Calculations on Ca on Al's site next to interstitial H in wurtzite AlN (P63mc) (charge +1, spin 1/2, about C1 symmetry, nucleus: Al with 4 N at 1.85 to 1.91 Å, 1.91 Å from the atom with the most spin) with PBEsol on HSE06 geometries (remark: the isotropic part lacks core polarization) yield an a_iso(²⁷Al) of -19.5 MHz and a b(²⁷Al) = (A_∥ − A_iso)/2 of 0.45 MHz.